First-principles data

TaWAs2 (space group Pmm2), -1.2% biaxial strain in the (100) plane by PET-OMat-S (machine-learned potential) => lowest ω_opt(Γ) (< 0 if imaginary) 75.99 cm⁻¹
LiNbO3-type MgSnO3 by DFT-PBEsol => lowest ω_opt(Γ) (< 0 if imaginary) 187.6 cm⁻¹
AlVSe4 (space group I-4, tetragonal) by PET-OMat-S (machine-learned potential) => lowest ω_opt(Γ) (< 0 if imaginary) 49.68 cm⁻¹
LiHgP (space group F-43m, cubic), +2% equibiaxial strain in (111) by DFT-PBE => lowest ω_opt(Γ) (< 0 if imaginary) 120.6 cm⁻¹